First-principles data

Crystal & System & Theory & Remark & Core-level Hf 4f7/2 binding-energy shift (relative to Hf bonded to 4 N in gaseous Hf(NEt2)4) [eV] \\
\hline
hydroxylated monoclinic HfO2(-111) surface (2.3 terminal OH/nm², 2.3 bridging OH/nm²) & Hf atom (in C12H30HfN3; bonded to 3 N and C, and to 2 O of the surface) of the adsorbed product of the step O-H* + Hf(NEt2)4 → O-Hf(NEt2)3* + HNEt2, surface concentration Γ = 0.76 nm⁻² & PBEsol ΔSCF on r²SCAN+rVV10 geometries & not checked against measurements; the product may have lower forms; less sure for a transition metal in a compound & 0.56 \\